Calculated properties

PBEsol ΔSCF on r2SCAN+rVV10 geometries predicts that an N atom (bonded to N and O) of intact adsorbed N2O on bare GaN(10-10) (coverage 1.01 per nm²) (remark: not checked against measurements; less sure, as electrons probably drifted into a level that the hole pulls down) has a core-level N 1s binding-energy shift (relative to N bonded to N and O in gaseous N2O) of -6.95 eV.

r2SCAN on r2SCAN+rVV10 geometries gives a surface Pd atom (bonded to 9 Pd, and to Xe of the adsorbate; level with the adsorbate-free surface's top heavy atom) beside reacted XeF2 (split into Xe (on Pd) and 2 × F (on Pd)) on bare Pd(111) (coverage 0.95 per nm²) (remark: other products may be lower) a Q_Bader of Pd (ground state) of 0.01 e and a q_Bader(Pd) with the core hole (hole charge included) of 0.19 e.

RPBE//rev-vdW-DF2 gives the reaction NiCp(NO)* → Ni(NO)* + (Cp)* on Ni/Si-terminated NiSi(111) precovered with 5.2 CH3 per nm² (A = 1.16 nm²) (remark: the layer rearranges into a higher form than its reference, and a lower one may exist; an adsorbed state may be short-lived; a lower path may have been missed; the reactant is unbound in this method, so this means little) a reaction barrier measured from the adsorbed reactant of 1.52 eV.

DFT-PBEsol gives Al diffusion along the bcc-Mo Σ13 (510)[001] symmetrical tilt grain boundary (remark: the same calculation in r2SCAN missed its lab check) an energy change on segregation from the lowest-energy site in bulk Mo (negative if energetically favourable) of -0.25 eV.

DFT (r2SCAN) gives an additional titanium atom in the amorphous Pd80Si20 matrix (optimized from starting points in the largest free-volume pockets, avg. over sites) (remark: not checked against measurements; a learned potential made the glass) a solution energy relative to bulk Ti of -1.14 eV.

a mean-field microkinetic model on optB88-vdW//rev-vdW-DF2 (worse than guessing on published processes) predicts that thermal atomic layer deposition of ruthenium from (p-cymene)(1,3-cyclohexadiene)ruthenium and HCOOH on the Ru(10-11) surface (doses: 10 Pa for 2 s then 100 Pa for 10 s, with 5 s purges, chd: 1,3-cyclohexadiene, cymene: p-cymene) (remark: this model missed its lab check; the model has no sink for the precursor's carbon, so any that stays limits growth; self-limited growth, with solid C favoured) has a net Ru GPC at 300 °C of 0.42 atoms/nm².

RPBE on r2SCAN geometries gives scandium diffusion via vacancies in cubic OsAl (Pm-3m, no. 221) (initial configuration Sc on Os site plus V(Os), ground-state pair has Sc shifted to the Al site) (remark: the same calculation in r2SCAN missed its lab check; an upper bound) an extrinsic diffusion activation energy (fixed vacancy concentration) of 2.53 eV.

HSE06 on r2SCAN geometries predicts that an O atom (bonded to 2 Ga and 1 Zn; 3.28 Å from the defect) at interstitial H (charge -1; as H on metal; nearest metals In at 1.9 Å, In at 2.1 Å, Zn at 2.7 Å, Zn at 2.9 Å and In at 3.1 Å) in amorphous 5:1:6 indium-gallium-zinc oxide (remark: such values missed their lab check; a learned potential made the glass; usually not the lowest form at this charge) has a ¹⁷O C_Q of 5.63 MHz.

DFT (r2SCAN) gives Sn solute in cubic Mo3Al (Pm-3n, no. 223) (chemical-potential range limited by precipitation of the pure elements or by vacancies forming spontaneously, without other compounds as competing phases) (remark: this method missed its lab check; this route is in doubt) an equilibrium activation energy Q for diffusion via Mo vacancies in the Mo-rich limit, measured from its lowest-energy site of 7.90 eV and an activation energy for Mo-vacancy-mediated diffusion at equilibrium under Al-rich conditions, referenced to the most stable site of 6.19 eV.

hybrid DFT (HSE06) predicts that iridium on the silicon site (Ir_Si) in quartz (SiO2) (P3_221, no. 154) (charge -2, spin 1/2, about C1 symmetry, nucleus: O with 1 Si at 1.58 Å and 1 Ir at 1.98 Å, 1.98 Å from the atom with the most spin) has a ¹⁷O Fermi contact term of -7.02 MHz, an A_dip(¹⁷O) (A∥ = A_iso + 2A_dip) of -15.4 MHz, an e²qQ/h for ¹⁷O of -4.18 MHz, a η_EFG of 0.77, a net spin within the atom's Voronoi cell of 0.087 electrons and a PAW-sphere s spin population of the atom of 0.001 electrons.

r2SCAN+rVV10 predicts that Ir(100) + 0.9 O/nm² (adsorbed on the bare surface) (cell area 1.18 nm²) has a q_Ir from Bader analysis before modification, averaged over surface Ir that will bond to 1 added O of -0.06 e, a mean net atomic charge (Bader) after modification, surface Ir with 1 added O neighbors of 0.32 e, a mean Ir–Ir back-bond length before modification, for back bonds that stay intact, surface Ir bonded to 1 of the added O of 2.673 Å and a dbb(Ir–Ir), mean over intact back bonds, after modification, surface Ir bonded to 1 added O of 2.730 Å.

LAK on r2SCAN geometries gives an O atom (bonded to 3 In; 3.98 Å from the defect) at interstitial H (charge -1; as a hydroxyl; nearest metals Zn at 2.5 Å, In at 2.6 Å, In at 2.6 Å, In at 2.7 Å and In at 3.1 Å) in amorphous indium-zinc oxide (5:1 In:Zn) (remark: such values missed their lab check; a learned potential made the glass; it may ionize in a larger cell; metals trap two of the electrons, and in HSE06 such forms are almost never as stable as charge +1; includes a lasting rearrangement of the glass) a ¹⁷O C_Q of 4.91 MHz.

r2SCAN on HSE06 geometries predicts that Mn on In's site in zinc-blende InP (F-43m) (charge -1, spin 5/2, about Td symmetry, nucleus: In with 4 P at 2.54 to 2.57 Å, 4.14 Å from the atom with the most spin, mean of 12 alike) has a net spin within the atom's Voronoi cell of 0.013 electrons.

RPBE on r2SCAN geometries predicts that scandium diffusion via vacancies in trigonal Ni2Al3 (P-3m1, no. 164) (initial configuration Sc on Ni site plus V(Ni), ground-state pair has Sc shifted to the Al site) (remark: not checked against measurements; may not be converged with the cell's size; the host rearranges differently round the pair and the lone vacancy) has a solute–vacancy binding energy (positive = attractive) of 1.43 eV.

r2SCAN+rVV10 predicts that the band of the antisymmetric Hf-O stretch of O bonded to four Hf (one mode per cell) at the reacting site before the step O-H* + O-Hf(OH)3* → (O)2Hf(OH)2* + H2O (earlier: HfCl4 binds at O-H and loses Cl as HCl, then H2O replaces the grafted group's Cl with OH, releasing HCl (three times)) on hydroxylated monoclinic HfO2(-111) slab carrying 2.3 bridging and 2.3 terminal OH groups per square nanometer (simulation cell of 1.3 nm²) (remark: less sure, as it couples to atoms that were held) has a contribution of the assigned motion to the band of 66 %.

DFT-PBEsol predicts that polar orthorhombic ZrO2 (space group Pca2₁) ((011) film, -3% biaxial strain, lowest-barrier unconstrained switching path found, 32 f.u.) (remark: not checked against measurements; the path passes a structure below both polar states) has an activation barrier for ferroelectric switching of 8.6 meV per formula unit.

LAK with a full core hole on r2SCAN geometries gives an O atom (neighbours Ga at 1.85 Å (which has 4 O), Ga at 1.88 Å (4 O), In at 2.20 Å (5 O)) in amorphous 3:2:1 indium-gallium-zinc oxide (defect-free, melt-quenched sample 6, broadened by 1 eV, energy scale aligned to the experimental peak of ZnO) (remark: such values missed their lab check; a learned potential made the glass) an O K-edge absorption threshold (taken at a cross-section of 0.25 Mb) of 532.32 eV, a centroid energy of the O K-edge absorption spectrum between 528 and 548 eV of 538.54 eV, an O K-edge XANES peak energy (peak 1 of 2) of 535.2 eV and an E_peak (O K-edge XAS, 2nd of 2 peaks) of 545.0 eV.

ωB97M-V/SMD//B3LYP-D4 predicts that the first intermediate in the wet HF/H3O⁺ etch of SiGe, cleaving the Si-Ge bond of the cluster model SiH2(GeH3)-GeH3 in aqueous solution (3 further explicit waters, etchant at 1 mol/L, its parts already together, associative path; at this point: adduct) has a WBI(Si–Ge_leaving) of 0.96, a charge of the central Si in Knizia's intrinsic atomic orbital scheme of 0.57 e, a net atomic charge of the leaving Ge from IAO population analysis of 0.18 e and a Wiberg bond order (WBO) of the new silicon–fluorine bond of 0.27.

PBEsol ΔSCF on r2SCAN geometries predicts that Ga on Si's site next to Ga on Si's site in 4H-SiC (P63mc) (4H polytype, charge 0, on the Si site with 4 C at 1.89 to 1.90 Å, atom: C with 3 Si at 1.85 to 1.86 Å and 1 Ga at 1.98 Å, 2.0 Å from the defect) (remark: such values missed their lab check; the ground state's spin is unsure; less sure, as charge may have moved towards the hole) has a C 1s BE shift referenced to the same crystallographic site in the pristine host of -0.46 eV and a C 1s core-level shift with respect to the site-averaged pristine bulk value of -0.49 eV.

r2SCAN+rVV10 gives wurtzite ZnS with Cd on 8.33% of the cation sites (stress-free, one quasi-random Zn44Cd4S48 cell, uniform polarization reversal through the layered hexagonal structure) (remark: this method missed its lab check; real films switch at far lower fields) an intrinsic Ec from the steepest slope of the path (forward) of 33.0 MV/cm and an intrinsic coercive field from the maximum slope of the switching path, backward of 33.1 MV/cm.

RPBE ΔSCF on r2SCAN+rVV10 geometries gives a Ta atom (in Cl3H2NTa; bonded to N and 3 Cl, and to N of the surface) of the adsorbed product of the step N-TaCl4* + NH2 → N-TaCl3(NH2)* + Cl (earlier: TaCl5 binds at N-H and loses Cl as HCl) on θ-TaN(0001), with a full layer of NH in the places of the next N (areal coverage of 1.12 per square nanometer) (remark: not checked against measurements; an idealized termination; the slab is probably too thin, so it may be 0.4 eV off; the product may have lower forms; less sure for a transition metal in a compound) a XPS chemical shift of Ta 4f7/2 vs. Ta bonded to 5 Cl in TaCl5(g) (adsorbate-free surface work function added) of -6.17 eV.

hybrid DFT (HSE06) predicts that chromium on the boron site (Cr_B) in c-BN (charge -1, spin 2, about Cs symmetry, nucleus: Cr with 4 N at 1.84 to 1.87 Å, part of the defect and with the most spin) (remark: transition-metal guests' couplings missed their lab check; the orbital term is left out, and may be large) has a smallest-magnitude principal HFCC Aii(⁵³Cr) of 6.67 MHz, a middle ⁵³Cr hyperfine tensor eigenvalue (ordered by absolute value) of 11.2 MHz, a ⁵³Cr principal hyperfine coupling constant (largest in magnitude) of 29.2 MHz and a core-electron part of the ⁵³Cr isotropic HFCC of 43.1 MHz.

hybrid DFT (HSE06) gives zinc on the titanium site (Zn_Ti) in rhombohedral BaTiO3 (R3m, no. 160) (each chemical potential set to the energy per atom of the pure element) (remark: a hybrid suits this metal reservoir poorly; not checked against measurements) a defect formation energy with EF halfway between the VBM and CBM of 6.49 eV, an energetically most favorable charge state, Fermi level halfway between VBM and CBM of -2 e, a formation energy in the +2 charge state with the Fermi level at the valence band maximum of 7.96 eV, a formation energy in the +1 charge state with the Fermi level at the valence band maximum of 8.22 eV, a formation energy in the 0 charge state with the Fermi level at the valence band maximum of 8.73 eV and a formation energy in the -2 charge state with the Fermi level at the valence band maximum of 10.65 eV.

DFT-PBEsol predicts that the band of the wag of NH2 bonded to Si (3 modes per cell) at the reacting site before the step N-H* + SiMe3(NMe2) → N-SiMe3* + HNMe2 on Si(100)-2×1 saturated with one NH2 and one H per dimer (NH2 groups aligned on one side of the row) (simulation cell of 1.2 nm²) (remark: not checked against measurements; rough, from few k-points) has an integrated IR absorption intensity per cell, summed over both in-plane polarisations of 690 km/mol.